DFT results

Q: What does rev-vdW-DF2 give for the N_O defect in Hf₂CO (space group R3̄m) (25% N doping)?
A: The density of states within about 0.4 eV of the Fermi level is 0.272 states/eV per atom.

Task: estimate the optB86b-vdW result for a sheet of VTaAs2Br2 (remark: doubtful).
Answer: work function 4.08 eV

Q: What does DFT (PBE) give for HfSiC2 (space group P3m1)?
A: The lattice constant a is 3.319 Å, the lattice constant c is 11.12 Å, the density is 7.215 g/cm³, the mean distance to the nearest neighbour is 1.992 Å and the shortest distance between two atoms is 1.891 Å.

Task: estimate the HSE06 hybrid DFT result for a neutral Te vacancy in a sheet of SnPtTeSSe2 (36-atom cell) (remark: doubtful).
Answer: ionization potential 5.46 eV